Computed values

Within LAK on r²SCAN geometries, an O atom (bonded to 2 In and 1 Zn; 2.90 Å from the defect) at interstitial H (charge -1; as a hydroxyl; nearest metals In at 2.5 Å, Zn at 2.6 Å, In at 2.6 Å, Ga at 2.8 Å and Zn at 2.8 Å) in non-crystalline InGaZnO4 formed by cooling at 3 kelvin per picosecond (remark: such values missed their lab check; a learned potential made the glass; it may ionize in a larger cell; metals trap two of the electrons, and in HSE06 such forms are almost never as stable as charge +1) is found to have a quadrupole coupling C_Q of ¹⁷O of 4.14 MHz.